Computed values

MACE-MPA-0 (machine-learned potential) predicts that Au2In (C2/m, monoclinic) has a heat of formation of -0.12 eV atom⁻¹.